Simulation summary

- Y10Ga3Sb3 in P-62m: r2SCAN plasma frequency 1.49 eV, rms Fermi velocity 2.27 ×10⁵ m/s, resistivity times mean free path 55.0 ×10⁻¹⁶ Ω m², lowest plasma frequency 1.20 eV, highest plasma frequency 1.61 eV, resistivity times mean free path along best axis 49.5 ×10⁻¹⁶ Ω m²
- NaBiIn2Br6 in P21/c, monoclinic: r2SCAN+rVV10 electrons per atom (filled shells, Br 4p) 5.4, band centre from the valence band top (filled shells, Br 4p) -2.35 eV
- Li2V2SeS3 in P3m1, trigonal: r2SCAN shifted to the HSE06 gap refractive index at long wavelengths 3.29, electronic permittivity 10.8, refractive index at 589 nm 3.55, birefringence at long wavelengths 0.837, birefringence at 589 nm 1.472, onset of direct absorption at 1 per μm 1.53 eV
- Pd3PtAs2 in Cmc21, orthorhombic: r2SCAN unscreened plasma energy of free electrons 2.93 eV, least unscreened plasma energy over polarisations 2.69 eV, lowest plasmon 17.49 eV, plasmonic quality −ε1/ε2 at 633 nm 0.14, sunlight absorbed by an opaque piece 40 %, daylight through a 10 nm film 23 %
- Sr2YNi2AlO7 in Ima2: r2SCAN+U shifted to the HSE06 gap refractive index at long wavelengths 1.91, electronic permittivity 3.65, refractive index at 589 nm 1.95, birefringence at long wavelengths 0.047, birefringence at 589 nm 0.057, Abbe number 30
- Ba3Si3ON5Cl in Cc, monoclinic: r2SCAN electron density of states mass 0.64 m_e, effective density of conduction states at 300 K 1.3e+19 per cm³, distance to the next conduction band 0.83 eV, hole mass 1.0 m_e, hole density of states mass 1.7 m_e, effective density of valence states at 300 K 5.6e+19 per cm³
- C7H8MnN4O3 in P-1: HSE06 calculated band gap 3.25 eV
- Nb2Co2Ga in Immm: r2SCAN field gradient Vzz (Nb) -2.35 ×10²¹ V/m², field gradient's asymmetry (Nb) 0.61, quadrupole coupling size (Nb) 18.2 MHz, highest NQR line (Nb) 2.94 MHz, field gradient Vzz (Co) -3.07 ×10²¹ V/m², field gradient's asymmetry (Co) 0.75